DFT results

- EuAtBr [Pnma, no. 62]: r²SCAN+rVV10 shifted to the HSE06 gap onset of direct absorption at 1 per μm 3.34 eV, calculated onset above band gap 0.22 eV, onset of direct absorption at 10 per μm 4.13 eV, direct absorption at 589 nm 0.00 per μm, efficiency of an ideal solar cell 0.5 μm thick by direct absorption 2.1 %